First-principles data

We ran unimolecular rate theory on PBE0-D3(BJ) on gaseous RhO2 (10 Pa in 100 Pa of N2) (remark: the same calculation in ωB97M-V missed its lab check on main-group rates) and found that its log10 k_uni (k_uni in s⁻¹, summed over all one-step decomposition channels) at 100 °C is -31.1, its log10 k_uni (k_uni in s⁻¹, summed over all one-step decomposition channels) at 200 °C is -22.6, its log10 k_uni (k_uni in s⁻¹, summed over all one-step decomposition channels) at 300 °C is -17.1 and its log10 k_uni (k_uni in s⁻¹, summed over all one-step decomposition channels) at 400 °C is -13.2.
We ran unimolecular rate theory on CCSD(T)//PBE0-D3(BJ) on gaseous Al(N(CH3)2)F2 (10 Pa diluted in 100 Pa N2) (remark: the same calculation in ωB97M-V missed its lab check on main-group rates) and found that its log10 k_uni (k_uni in s⁻¹, summed over all one-step decomposition channels) at 100 °C is -10.4, its log10 k_uni (k_uni in s⁻¹, summed over all one-step decomposition channels) at 200 °C is -5.3, its log10 k_uni (k_uni in s⁻¹, summed over all one-step decomposition channels) at 300 °C is -2.1, its log10 k_uni (k_uni in s⁻¹, summed over all one-step decomposition channels) at 400 °C is 0.3 and its T(k_tot = 0.01 s⁻¹) for one-step unimolecular decomposition is 300 °C.
When gaseous Zn(C2H5)(hfac) (10 Pa in 100 Pa of N2, hfac: hexafluoroacetylacetonate) is calculated with unimolecular rate theory on PBE0-D3(BJ) (remark: the same calculation in ωB97M-V missed its lab check on main-group rates), the log10 k_uni (k_uni in s⁻¹, summed over all one-step decomposition channels) at 100 °C is -15.2, the log10 k_uni (k_uni in s⁻¹, summed over all one-step decomposition channels) at 200 °C is -9.3, the log10 k_uni (k_uni in s⁻¹, summed over all one-step decomposition channels) at 300 °C is -5.1, the log10 k_uni (k_uni in s⁻¹, summed over all one-step decomposition channels) at 400 °C is -1.6 and the T(k_tot = 0.01 s⁻¹) for one-step unimolecular decomposition is 385 °C.
When gaseous Al(C2H5)2(dmap) (10 Pa in 100 Pa of N2, dmap: 1-dimethylamino-2-propoxide) is calculated with unimolecular rate theory on ωB97M(2)//PBE0-D3(BJ) (remark: the same calculation in ωB97M-V missed its lab check on main-group rates), the log10 k_uni (k_uni in s⁻¹, summed over all one-step decomposition channels) at 100 °C is -16.8, the log10 k_uni (k_uni in s⁻¹, summed over all one-step decomposition channels) at 200 °C is -10.5, the log10 k_uni (k_uni in s⁻¹, summed over all one-step decomposition channels) at 300 °C is -6.4, the log10 k_uni (k_uni in s⁻¹, summed over all one-step decomposition channels) at 400 °C is -3.5 and the T(k_tot = 0.01 s⁻¹) for one-step unimolecular decomposition is 465 °C.
We ran unimolecular rate theory on ωB97M(2)//PBE0-D3(BJ) on gaseous Rh(CH2CHCH2)3 (10 Pa diluted in 100 Pa N2) (remark: the same calculation in ωB97M-V missed its lab check on main-group rates; faster routes may be missing) and found that its log10 k_uni (k_uni in s⁻¹, summed over all one-step decomposition channels) at 100 °C is -14.7, its log10 k_uni (k_uni in s⁻¹, summed over all one-step decomposition channels) at 200 °C is -7.4, its log10 k_uni (k_uni in s⁻¹, summed over all one-step decomposition channels) at 300 °C is -2.7, its log10 k_uni (k_uni in s⁻¹, summed over all one-step decomposition channels) at 400 °C is 0.6 and its T(k_tot = 0.01 s⁻¹) for one-step unimolecular decomposition is 320 °C.
We ran unimolecular rate theory on CCSD(T)//PBE0-D3(BJ) on gaseous Al(CH3CH(CH2)CH3)2Cp (10 Pa in 100 Pa of N2) (remark: the same calculation in ωB97M-V missed its lab check on main-group rates) and found that its log10 k_uni (k_uni in s⁻¹, summed over all one-step decomposition channels) at 100 °C is -6.6, its log10 k_uni (k_uni in s⁻¹, summed over all one-step decomposition channels) at 200 °C is -2.4, its log10 k_uni (k_uni in s⁻¹, summed over all one-step decomposition channels) at 300 °C is 0.4, its log10 k_uni (k_uni in s⁻¹, summed over all one-step decomposition channels) at 400 °C is 2.4 and its T(k_tot = 0.01 s⁻¹) for one-step unimolecular decomposition is 210 °C.
We ran unimolecular rate theory on CCSD(T)//PBE0-D3(BJ) on gaseous Al(CH3CH(CH2)CH3)Cl2 (10 Pa diluted in 100 Pa N2) (remark: the same calculation in ωB97M-V missed its lab check on main-group rates) and found that its log10 k_uni (k_uni in s⁻¹, summed over all one-step decomposition channels) at 100 °C is -5.6, its log10 k_uni (k_uni in s⁻¹, summed over all one-step decomposition channels) at 200 °C is -1.8, its log10 k_uni (k_uni in s⁻¹, summed over all one-step decomposition channels) at 300 °C is 0.7, its log10 k_uni (k_uni in s⁻¹, summed over all one-step decomposition channels) at 400 °C is 2.5 and its T(k_tot = 0.01 s⁻¹) for one-step unimolecular decomposition is 195 °C.
We ran unimolecular rate theory on ωB97M-V//PBE0-D3(BJ) on gaseous Al(N(CH3)2)Cl2 (10 Pa in 100 Pa of N2) (remark: this method missed its lab check on main-group rates) and found that its log10 k_uni (k_uni in s⁻¹, summed over all one-step decomposition channels) at 100 °C is -9.9, its log10 k_uni (k_uni in s⁻¹, summed over all one-step decomposition channels) at 200 °C is -5.0, its log10 k_uni (k_uni in s⁻¹, summed over all one-step decomposition channels) at 300 °C is -1.8, its log10 k_uni (k_uni in s⁻¹, summed over all one-step decomposition channels) at 400 °C is 0.5 and its T(k_tot = 0.01 s⁻¹) for one-step unimolecular decomposition is 290 °C.
We ran unimolecular rate theory on PBE0-D3(BJ) on gaseous Al(CH3CH(CH3)O)(C2H5)2 (10 Pa diluted in 100 Pa N2) (remark: the same calculation in ωB97M-V missed its lab check on main-group rates) and found that its log10 k_uni (k_uni in s⁻¹, summed over all one-step decomposition channels) at 100 °C is -7.9, its log10 k_uni (k_uni in s⁻¹, summed over all one-step decomposition channels) at 200 °C is -3.5, its log10 k_uni (k_uni in s⁻¹, summed over all one-step decomposition channels) at 300 °C is -0.6, its log10 k_uni (k_uni in s⁻¹, summed over all one-step decomposition channels) at 400 °C is 1.5 and its T(k_tot = 0.01 s⁻¹) for one-step unimolecular decomposition is 245 °C.
When gaseous SiH3Br (10 Pa diluted in 100 Pa N2) is calculated with unimolecular rate theory on ωB97M(2)//PBE0-D3(BJ) (remark: the same calculation in ωB97M-V missed its lab check on main-group rates), the log10 k_uni (k_uni in s⁻¹, summed over all one-step decomposition channels) at 100 °C is -24.3, the log10 k_uni (k_uni in s⁻¹, summed over all one-step decomposition channels) at 200 °C is -16.5, the log10 k_uni (k_uni in s⁻¹, summed over all one-step decomposition channels) at 300 °C is -11.5, the log10 k_uni (k_uni in s⁻¹, summed over all one-step decomposition channels) at 400 °C is -8.0 and the T(k_tot = 0.01 s⁻¹) for one-step unimolecular decomposition is 705 °C.
We ran unimolecular rate theory on PBE0-D3(BJ) on gaseous Al(N(CH3)2)2Cl (10 Pa diluted in 100 Pa N2) (remark: the same calculation in ωB97M-V missed its lab check on main-group rates) and found that its log10 k_uni (k_uni in s⁻¹, summed over all one-step decomposition channels) at 100 °C is -10.4, its log10 k_uni (k_uni in s⁻¹, summed over all one-step decomposition channels) at 200 °C is -5.4, its log10 k_uni (k_uni in s⁻¹, summed over all one-step decomposition channels) at 300 °C is -2.1, its log10 k_uni (k_uni in s⁻¹, summed over all one-step decomposition channels) at 400 °C is 0.3 and its T(k_tot = 0.01 s⁻¹) for one-step unimolecular decomposition is 305 °C.
When gaseous CH3CH2OH (10 Pa diluted in 100 Pa N2) is calculated with unimolecular rate theory on r²SCAN-D4//PBE0-D3(BJ) (remark: the same calculation in ωB97M-V missed its lab check on main-group rates), the log10 k_uni (k_uni in s⁻¹, summed over all one-step decomposition channels) at 100 °C is -22.3, the log10 k_uni (k_uni in s⁻¹, summed over all one-step decomposition channels) at 200 °C is -14.7, the log10 k_uni (k_uni in s⁻¹, summed over all one-step decomposition channels) at 300 °C is -9.7, the log10 k_uni (k_uni in s⁻¹, summed over all one-step decomposition channels) at 400 °C is -6.2 and the T(k_tot = 0.01 s⁻¹) for one-step unimolecular decomposition is 575 °C.
We ran unimolecular rate theory on ωB97M-V//PBE0-D3(BJ) on gaseous Ir(MeCp)(cod) (10 Pa in 100 Pa of N2, cod: 1,5-cyclooctadiene) (remark: this method missed its lab check on main-group rates; faster routes may be missing) and found that its log10 k_uni (k_uni in s⁻¹, summed over all one-step decomposition channels) at 100 °C is -33.7, its log10 k_uni (k_uni in s⁻¹, summed over all one-step decomposition channels) at 200 °C is -23.8, its log10 k_uni (k_uni in s⁻¹, summed over all one-step decomposition channels) at 300 °C is -17.2, its log10 k_uni (k_uni in s⁻¹, summed over all one-step decomposition channels) at 400 °C is -12.4 and its T(k_tot = 0.01 s⁻¹) for one-step unimolecular decomposition is 760 °C.
We ran unimolecular rate theory on r²SCAN-D4//PBE0-D3(BJ) on gaseous cyclo[C(CH3)CH2CH2CH2CH] (10 Pa diluted in 100 Pa N2) (remark: the same calculation in ωB97M-V missed its lab check on main-group rates; faster routes may be missing) and found that its log10 k_uni (k_uni in s⁻¹, summed over all one-step decomposition channels) at 100 °C is -18.3, its log10 k_uni (k_uni in s⁻¹, summed over all one-step decomposition channels) at 200 °C is -11.7, its log10 k_uni (k_uni in s⁻¹, summed over all one-step decomposition channels) at 300 °C is -7.4, its log10 k_uni (k_uni in s⁻¹, summed over all one-step decomposition channels) at 400 °C is -4.4 and its T(k_tot = 0.01 s⁻¹) for one-step unimolecular decomposition is 510 °C.
We ran unimolecular rate theory on r²SCAN-D4//PBE0-D3(BJ) on gaseous Al(CH3CH(CH2)CH3)2(iPr-amd) (10 Pa in 100 Pa of N2, iPr-amd: N,N'-diisopropylacetamidinate) (remark: the same calculation in ωB97M-V missed its lab check on main-group rates) and found that its log10 k_uni (k_uni in s⁻¹, summed over all one-step decomposition channels) at 100 °C is -11.6, its log10 k_uni (k_uni in s⁻¹, summed over all one-step decomposition channels) at 200 °C is -6.4, its log10 k_uni (k_uni in s⁻¹, summed over all one-step decomposition channels) at 300 °C is -3.0, its log10 k_uni (k_uni in s⁻¹, summed over all one-step decomposition channels) at 400 °C is -0.6 and its T(k_tot = 0.01 s⁻¹) for one-step unimolecular decomposition is 335 °C.
We ran unimolecular rate theory on ωB97M(2)//PBE0-D3(BJ) on gaseous SiH3CH3 (10 Pa diluted in 100 Pa N2) (remark: the same calculation in ωB97M-V missed its lab check on main-group rates) and found that its log10 k_uni (k_uni in s⁻¹, summed over all one-step decomposition channels) at 100 °C is -23.0, its log10 k_uni (k_uni in s⁻¹, summed over all one-step decomposition channels) at 200 °C is -15.1, its log10 k_uni (k_uni in s⁻¹, summed over all one-step decomposition channels) at 300 °C is -10.0, its log10 k_uni (k_uni in s⁻¹, summed over all one-step decomposition channels) at 400 °C is -6.4 and its T(k_tot = 0.01 s⁻¹) for one-step unimolecular decomposition is 585 °C.
When gaseous SiH(CH3)3 (10 Pa diluted in 100 Pa N2) is calculated with unimolecular rate theory on PBE0-D3(BJ) (remark: the same calculation in ωB97M-V missed its lab check on main-group rates), the log10 k_uni (k_uni in s⁻¹, summed over all one-step decomposition channels) at 100 °C is -29.1, the log10 k_uni (k_uni in s⁻¹, summed over all one-step decomposition channels) at 200 °C is -20.0, the log10 k_uni (k_uni in s⁻¹, summed over all one-step decomposition channels) at 300 °C is -14.0, the log10 k_uni (k_uni in s⁻¹, summed over all one-step decomposition channels) at 400 °C is -9.5 and the T(k_tot = 0.01 s⁻¹) for one-step unimolecular decomposition is 650 °C.
When gaseous CH2F2 (10 Pa diluted in 100 Pa N2) is calculated with unimolecular rate theory on ωB97M-V//PBE0-D3(BJ) (remark: this method missed its lab check on main-group rates), the log10 k_uni (k_uni in s⁻¹, summed over all one-step decomposition channels) at 100 °C is -32.6, the log10 k_uni (k_uni in s⁻¹, summed over all one-step decomposition channels) at 200 °C is -23.0, the log10 k_uni (k_uni in s⁻¹, summed over all one-step decomposition channels) at 300 °C is -16.8 and the log10 k_uni (k_uni in s⁻¹, summed over all one-step decomposition channels) at 400 °C is -12.5.
We ran unimolecular rate theory on CCSD(T)//PBE0-D3(BJ) on gaseous Al(N(CH3)2)(C2H5)2 (10 Pa diluted in 100 Pa N2) (remark: the same calculation in ωB97M-V missed its lab check on main-group rates) and found that its log10 k_uni (k_uni in s⁻¹, summed over all one-step decomposition channels) at 100 °C is -10.1, its log10 k_uni (k_uni in s⁻¹, summed over all one-step decomposition channels) at 200 °C is -5.2, its log10 k_uni (k_uni in s⁻¹, summed over all one-step decomposition channels) at 300 °C is -1.9, its log10 k_uni (k_uni in s⁻¹, summed over all one-step decomposition channels) at 400 °C is 0.3 and its T(k_tot = 0.01 s⁻¹) for one-step unimolecular decomposition is 300 °C.
We ran unimolecular rate theory on ωB97M(2)//PBE0-D3(BJ) on gaseous cod (10 Pa in 100 Pa of N2, cod: 1,5-cyclooctadiene) (remark: the same calculation in ωB97M-V missed its lab check on main-group rates; faster routes may be missing) and found that its log10 k_uni (k_uni in s⁻¹, summed over all one-step decomposition channels) at 100 °C is -27.5, its log10 k_uni (k_uni in s⁻¹, summed over all one-step decomposition channels) at 200 °C is -18.9, its log10 k_uni (k_uni in s⁻¹, summed over all one-step decomposition channels) at 300 °C is -13.3, its log10 k_uni (k_uni in s⁻¹, summed over all one-step decomposition channels) at 400 °C is -9.3 and its T(k_tot = 0.01 s⁻¹) for one-step unimolecular decomposition is 685 °C.
We ran unimolecular rate theory on ωB97M-V//PBE0-D3(BJ) on gaseous SiH3Cl (10 Pa diluted in 100 Pa N2) (remark: this method missed its lab check on main-group rates) and found that its log10 k_uni (k_uni in s⁻¹, summed over all one-step decomposition channels) at 100 °C is -23.8, its log10 k_uni (k_uni in s⁻¹, summed over all one-step decomposition channels) at 200 °C is -16.1, its log10 k_uni (k_uni in s⁻¹, summed over all one-step decomposition channels) at 300 °C is -11.2, its log10 k_uni (k_uni in s⁻¹, summed over all one-step decomposition channels) at 400 °C is -7.7 and its T(k_tot = 0.01 s⁻¹) for one-step unimolecular decomposition is 690 °C.
When gaseous AlH2(dmap) (10 Pa in 100 Pa of N2, dmap: 1-dimethylamino-2-propoxide) is calculated with unimolecular rate theory on CCSD(T)//PBE0-D3(BJ) (remark: the same calculation in ωB97M-V missed its lab check on main-group rates), the log10 k_uni (k_uni in s⁻¹, summed over all one-step decomposition channels) at 100 °C is -20.0, the log10 k_uni (k_uni in s⁻¹, summed over all one-step decomposition channels) at 200 °C is -13.0, the log10 k_uni (k_uni in s⁻¹, summed over all one-step decomposition channels) at 300 °C is -8.4, the log10 k_uni (k_uni in s⁻¹, summed over all one-step decomposition channels) at 400 °C is -5.1 and the T(k_tot = 0.01 s⁻¹) for one-step unimolecular decomposition is 510 °C.
We ran unimolecular rate theory on ωB97M-V//PBE0-D3(BJ) on gaseous Al(CH3CH(CH2)CH3)3 (10 Pa diluted in 100 Pa N2) (remark: this method missed its lab check on main-group rates) and found that its log10 k_uni (k_uni in s⁻¹, summed over all one-step decomposition channels) at 100 °C is -1.9, its log10 k_uni (k_uni in s⁻¹, summed over all one-step decomposition channels) at 200 °C is 1.4, its log10 k_uni (k_uni in s⁻¹, summed over all one-step decomposition channels) at 300 °C is 3.6, its log10 k_uni (k_uni in s⁻¹, summed over all one-step decomposition channels) at 400 °C is 5.1 and its T(k_tot = 0.01 s⁻¹) for one-step unimolecular decomposition is 100 °C.
When gaseous SiI(CH3)3 (10 Pa diluted in 100 Pa N2) is calculated with unimolecular rate theory on PBE0-D3(BJ) (remark: the same calculation in ωB97M-V missed its lab check on main-group rates; faster routes may be missing), the log10 k_uni (k_uni in s⁻¹, summed over all one-step decomposition channels) at 100 °C is -26.9, the log10 k_uni (k_uni in s⁻¹, summed over all one-step decomposition channels) at 200 °C is -17.5, the log10 k_uni (k_uni in s⁻¹, summed over all one-step decomposition channels) at 300 °C is -11.7, the log10 k_uni (k_uni in s⁻¹, summed over all one-step decomposition channels) at 400 °C is -7.9 and the T(k_tot = 0.01 s⁻¹) for one-step unimolecular decomposition is 625 °C.